When a kink in the close-packed type-B ledge, whose riser is a triangular microfacet, on the (111) surface of Co in No. 225 (no reconstruction, (13 15 7) vicinal surface with 7.1 Å wide terraces and a kink-kink distance of 8.6 Å, average for 9-fold coordinated Co atoms (neighbors within 2.94 Å)) is calculated with DFT (PBEsol), the z − z_bulk (z along the outward normal of the vicinal surface) is -0.04 Å, the mean signed deviation of bond lengths from their bulk values is -1.1 %, the centre of the occupied d band (εd − EF) is -2.10 eV and the on-site magnetic moment m is 1.71 μ_B.
We ran DFT (PBEsol) on the surface step with line direction [1-10] on the (110) plane of MoSi2 (C11b-type, single-height unreconstructed step, vicinal (3 3 -2) slab, terrace width 11.7 Å, 3rd most stable step-edge termination in PBEsol with chemical potentials at the midpoint of their range, lowest-coordinated atom Mo (CN = 5), Si-deficient by 1 atom per step period relative to stoichiometry, Si site with CN = 9 (cutoff 3.13 Å)) and found that its z − z_bulk (z along the outward normal of the vicinal surface) is 0.12 Å and its mean signed deviation of bond lengths from their bulk values is 0.6 %.
We ran DFT (PBEsol) on the surface step with line direction [010] on the (100) plane of Ni in No. 225 (vicinal (701), 12.1 Å terraces, step height 1 ML, no reconstruction, Ni site with CN = 6 for r_cut = 2.94 Å) and found that its z − z_bulk (z along the outward normal of the vicinal surface) is -0.11 Å, its mean signed deviation of bond lengths from their bulk values is -2.6 %, its centre of the occupied d band (εd − EF) is -1.59 eV and its on-site magnetic moment m is 0.78 μ_B.